{"formula": "SiC", "sg": "P3m1", "case": "+2.4% biaxial strain in the (10-10) plane, other dimensions held", "xc": "HSE06@PBE", "theoretical VBM–CBM gap [eV]": 2.46, "experiment": "unstrained SiC (phase not stated): band gap 2.86 eV (298 K, one of two polymorphs)"}
{"formula": "monoclinic Y6InGaN8", "sg": "C2/m, #12", "xc": "DFT (LDA)", "remark": "doubtful", "electron band mass [m₀]": 0.32}
{"formula": "Fe3Co", "sg": "Pm-3m", "case": "on the lattice of Fe3Pt", "xc": "DFT-PBE", "remark": "doubtful", "mean carrier speed at the Fermi energy [10⁵ m/s]": 2.237}
{"formula": "FePtSi4", "sg": "R-3m", "xc": "PET-OMat-S (machine-learned potential)", "isotropic shear modulus μ (Hill approximation) [GPa]": 46.10, "Hill-averaged Young's modulus [GPa]": 125.7, "single-crystal elastic constant C11 [GPa]": 203.3, "single-crystal elastic constant C12 [GPa]": 121.4, "single-crystal elastic constant C13 [GPa]": 122.8, "single-crystal elastic constant C33 [GPa]": 239.7}